Σ25 (710)[001] symmetric tilt grain boundary in fcc Ir by PBEsol + Landauer transport (remark: the same calculation in r2SCAN missed its lab check) → specific resistance 0.428 fΩ m², mean electron reflection probability 46.7 %, Landauer conductance per area 1.092 ×10¹⁵ S/m²
Σ19 (116)[1-10] symmetric tilt grain boundary in bcc W by r2SCAN + Landauer transport (remark: this method missed its lab check; may not be converged) → specific resistance 1.31 fΩ m², mean electron reflection probability 53.4 %, Landauer conductance per area 0.4085 ×10¹⁵ S/m²